## Sn2Te2Se [R-3m], sheet, 1 layer
LDA results
energy of formation: -0.2 eV per atom

## LaAu₄Ag₂ [I4/mmm]
r2SCAN+SOC results
energy of formation: -0.5 eV per atom

## InGa2N2As [P3m1]
SevenNet-l3i5 (machine-learned potential) results
energy of formation: -0.1 eV per atom

## TiZn₃ [P6₃/mmc]
LDA results
remark: doubtful: it includes the strain energy of another functional's geometry
energy of formation: -0.2 eV per atom

## MgAs4 [P21/c]
SCAN+rVV10 results
remark: doubtful: it includes the strain energy of another functional's geometry
energy of formation: -0.3 eV per atom
expt.: MgAs4 (P41212): formation enthalpy = -126 kJ/mol (298 K)

## CuNbO₃ [P1̄]
BEEF-vdW results
remark: doubtful: it includes the strain energy of another functional's geometry
energy of formation: -2.0 eV per atom

## Ti₅PtZn₂ [I4/mmm]
PBEsol results
energy of formation: -0.3 eV per atom

## Sc₃Ru₂Al [P4/mmm]
SOGGA results
remark: doubtful: it includes the strain energy of another functional's geometry
energy of formation: -0.5 eV per atom

## Zr₃Ti₃GaBiSb [P6̄]
AM05 results
remark: doubtful: it includes the strain energy of another functional's geometry
energy of formation: -0.6 eV per atom

## Cd₂Si₂P₃As [C2]
WC results
remark: doubtful: it includes the strain energy of another functional's geometry
energy of formation: -0.2 eV per atom

## Mg₂Sc₂Pd₅Pt₇ [I4̄2m]
optB86b-vdW results
remark: doubtful: it includes the strain energy of another functional's geometry
energy of formation: -0.8 eV per atom

## Ta3WMo2 [P4/mmm]
SOGGA results
remark: doubtful: it includes the strain energy of another functional's geometry
energy of formation: -0.2 eV per atom

## AlVO₄ [Cmcm]
r2SCAN results
energy of formation: -2.9 eV per atom

## Nb5MoPt2 [P-4m2]
r2SCAN results
energy of formation: -0.4 eV per atom

## Pt₂Au [P3̄m1]
rVV10+SOC results
energy of formation: 0.0 eV per atom

## Sc4TaS2 [Cmcm]
HSE06 results
energy of formation: -0.9 eV per atom

## Sc₂GeTe [R3m]
r2SCAN results
remark: doubtful: it includes the strain energy of another functional's geometry
energy of formation: -1.1 eV per atom

## Ba₃Zr₂PbO₉ [P3̄m1]
HSE06 results
energy of formation: -2.9 eV per atom

## Fe₂PtPdNi₂ [P4/mmm]
SevenNet-l3i5 (machine-learned potential) results
energy of formation: -0.1 eV per atom

## PtAuGa₂ [Pmc2₁]
r2SCAN results
energy of formation: -0.5 eV per atom

## Fe₄SeS₅ [C2]
PBEsol results
energy of formation: -0.5 eV per atom

## Ge₂Sb₂Se₅ [Cm]
PBEsol results
energy of formation: -0.2 eV per atom

## Hf4Pt2NiPdGe4 [Cm]
HSE06 results
energy of formation: -1.0 eV per atom

## ZrCoSi3 [Cmmm]
SevenNet-0 (machine-learned potential) results
energy of formation: -0.6 eV per atom

## AgCl [P4₂/mnm]
rVV10 results
remark: doubtful: it includes the strain energy of another functional's geometry
energy of formation: -0.5 eV per atom
expt.: AgCl (Fm-3m): formation enthalpy = -127 kJ/mol (298.15 K)

## ScRu2Bi [Fm-3m]
PBEsol results
energy of formation: -0.3 eV per atom

## TaTi₅Fe₂ [P4̄m2]
r2SCAN-L results
remark: doubtful: it includes the strain energy of another functional's geometry
energy of formation: 0.0 eV per atom

## Sc₃CF₃ [R3̄]
PET-MAD-S 1.6 (machine-learned potential) results
remark: doubtful: it includes the strain energy of another functional's geometry
energy of formation: -2.7 eV per atom

## CoTi₂Si₂ [P4/mbm]
PET-OMat-S (machine-learned potential) results
energy of formation: -0.8 eV per atom

## NaAcPb₂S₄ [I4/mmm]
BEEF-vdW results
remark: doubtful: it includes the strain energy of another functional's geometry
energy of formation: -1.3 eV per atom

## cubic pyrochlore Pb₂Ta₂O₇
PBEsol results
energy of formation: -2.3 eV per atom

## Sr₂Cu₃S₂O₃ [Imm2]
LDA results
energy of formation: -1.4 eV per atom